monoclinic Sn2Ti5Cu7Na14O28 (space group P2/m) / r2SCAN+U, with HSE06's ε∞ / static dielectric constant: 22.7
monoclinic MoHg4O5 (space group P2/c) / r2SCAN+rVV10 / static dielectric constant: 14.4
rhombohedral ZrScLaBaO6 (space group R3) / DFT-r2SCAN / static dielectric constant: 33.9
cubic ZrRaO3 (space group Pm-3m) / DFT-r2SCAN / static dielectric constant: 48.5
perovskite FeYO3 / r2SCAN+U, with HSE06's ε∞ / static dielectric constant: 24.2
monoclinic SnSiAs2 (space group P2/m) / DFT-r2SCAN / static dielectric constant: 8.4
monoclinic HfP2O6 (space group P21) / DFT-r2SCAN / static dielectric constant: 7.7
WS2 (space group P63/mmc) / HSE06+D3 / static dielectric constant: 10.9